Simulation summary

Crystal	Space group	System	Theory	Remark	Result
magnesium cadmium zinc oxide (MgCdZnO3)	#156	-	vdW-DF-C09	doubtful	hole mass (harmonic mean over directions) 0.543 m_e
InGaTe2	P63mc	sheet, 2 layers	PBE+D4	-	hole mass (harmonic mean over directions) 1.263 m_e
antimony trisulfide (Sb2S3)	#62	-	GLLB-SC	doubtful	hole mass (harmonic mean over directions) 0.578 m_e
Al3GaTe2SeS	#156	-	PBE+D3(BJ)	-	hole mass (harmonic mean over directions) 0.281 m_e; energy of mixing from Ga4Te2SeS and Al4Te2SeS in the P3m1 structure -21.68 meV/atom
CaSc2CO2	#139	-	DFT (PBE)	doubtful	hole mass (harmonic mean over directions) 0.421 m_e
Ga2AlPAs2	P3m1	-	DFT (PBE)	-	hole mass (harmonic mean over directions) 0.146 m_e; shear modulus (Hill average) 43.23 GPa; Young's modulus (Hill average) 107.0 GPa; elastic constant C11 132.6 GPa; elastic constant C12 39.19 GPa
Ga2TeSe	#186	-	GLLB-SC	-	hole mass (harmonic mean over directions) 0.292 m_e
Cs2Pb2BrCl5	#139	-	PBE+D3(BJ)	-	hole mass (harmonic mean over directions) 0.190 m_e; highest zone-centre vibration of the computed cell 254.5 cm⁻¹